First-principles data

hexagonal ZnO (P63mc) with Ti substituting for 6.25% of the Zn atoms (2.6×10²¹ cm⁻³) (periodic array of neutral dopants, undoped r2SCAN lattice, site symmetry m, no SOC) was studied in LAK on r2SCAN geometries (remark: not checked against measurements; another form is close in energy, and other methods may prefer it), where its mean energy of the second-lowest majority-spin Ti d level in the conduction band (above the valence band edge) equals 3.61 eV, its bottom of the second-lowest majority-spin Ti d level in the conduction band (above the valence band edge) equals 3.39 eV, its top of the second-lowest majority-spin Ti d level in the conduction band (above the valence band edge) equals 4.25 eV, its filling of the second-lowest majority-spin Ti d level in the conduction band equals 0.0 % and its share on Ti of the second-lowest majority-spin Ti d level in the conduction band equals 74 %.